Calculated properties

## Fe2Mn in Cmcm, orthorhombic, -1.2% biaxial strain parallel to (100)
DFT-LDA results
mean density of states in a window of roughly ±0.2 eV centred on EF: 1.143 states/eV per atom

## Cu3Au-type Pt3Ti, -2% [111] uniaxial strain
LAK results
mean density of states in a window of roughly ±0.2 eV centred on EF: 0.348 states/eV per atom
mean Fermi velocity ⟨vF⟩: 2.751 10⁵ m/s
E_strained − E_unstrained: 6.455 meV atom⁻¹
uniaxial stress (+ tensile, − compressive): -6.645 GPa

## MoNbP3Zr in R3, rhombohedral, same cell size and shape as TaNbMoP3
HSE results
mean density of states in a window of roughly ±0.2 eV centred on EF: 0.106 states/eV per atom

## Ag2BaSi2 in I4/mmm, tetragonal, -2% biaxial strain parallel to (110)
HSE results
mean density of states in a window of roughly ±0.2 eV centred on EF: 0.321 states/eV per atom
E_strained − E_unstrained: 7.314 meV atom⁻¹
mean in-plane stress (negative in compression): -2.706 GPa

## AsAuPt6 in Fm-3m, cubic, same cell size and shape as Pt6AuSb
WC results
mean density of states in a window of roughly ±0.2 eV centred on EF: 1.007 states/eV per atom

## Cu4W in I4/m, tetragonal
vdW-DF3-opt1 results
mean density of states in a window of roughly ±0.2 eV centred on EF: 0.713 states/eV per atom

## Al3Ir2Sc in P6/mmm, hexagonal, same cell size and shape as YIr2Al3
LAK results
mean density of states in a window of roughly ±0.2 eV centred on EF: 0.550 states/eV per atom

## hcp Mg, -1.2% [11-20] uniaxial strain
MS-B86bl results
mean density of states in a window of roughly ±0.2 eV centred on EF: 0.382 states/eV per atom
mean Fermi velocity ⟨vF⟩: 9.169 10⁵ m/s
unscreened plasma energy averaged over polarisation directions: 7.143 eV
orientation-averaged ρλ product: 10.79 10⁻¹⁶ Ω m²
E_strained − E_unstrained: 0.743 meV atom⁻¹
uniaxial stress (+ tensile, − compressive): -0.711 GPa